{"formula": "SnSi2Ge3", "sg": "I-4m2", "xc": "SevenNet-0 (machine-learned potential)", "enthalpy of formation [eV per atom]": 0.03}